DFT results

With r2SCAN+rVV10, we obtain for antipolar orthorhombic (Pbca) ZrO2 with Sc on 6.25% of the cation sites and compensating vacancies on 1.56% of the O sites (clamped to the polar phase's (111) plane at +2% biaxial strain, in its own lowest orientation, one quasi-random Zr30Sc2O63 cell) a volume per cation site of 34.50 Å³ and a mean in-plane stress (positive if tensile) of 7.3 GPa.